With r²SCAN, we obtain for PbHgS2 (space group P3m1) an elastic constant C33 of 77.74 GPa, an elastic constant C44 of 8.82 GPa, a Poisson's ratio (Hill average) of 0.370, a longitudinal speed of sound in a polycrystal of 3.045 km/s, a transverse speed of sound in a polycrystal of 1.382 km/s and an elastic Debye temperature of 154.8 K.
With DFT-LDA, we obtain for Pb4SSe2Te (space group P4mm) a volume of 28.8 Å³ per atom.